Calculated properties

- SbSeCl in P6₃mc, no. 186, isolated sheet, 3 ML: evGW0@r²SCAN (remark: doubtful) computed smallest direct gap 1.203 eV
- CaLa₂HfO₆ in P2₁/c, no. 14: HISS+SOC computed smallest direct gap 7.322 eV